[r2SCAN+rVV10] rhombohedral Ba8Te4Se3S (R-3m) (remark: without LO-TO splitting): highest phonon wavenumber at q = 0 (without LO–TO splitting) = 158 cm-1
[r2SCAN meta-GGA] Sr2GdSbO6 (P21/c): net magnetization = 0.00 μB/atom